transition-state theory on optB88-vdW//r2SCAN+rVV10 run on pristine TiN(100), reaction [CH3O]* + Mo(PhEt)2 → [CH3O]Mo(PhEt)* + PhEt (Mo(PhEt)2 = bis(ethylbenzene)molybdenum) at a full inhibitor layer of trimethoxy(propyl)silane (bound by Si(nPr)(OMe)3 → SiC5H13O2* + CH3O*; 1.7 per nm²), 1.78 nm² supercell, gas pressure 10 Pa (remark: not checked against measurements; no saddle was found; the products lie above the transition state; with estimated vibrations) finished: log10 of the reaction probability per collision (250 °C) = -14.6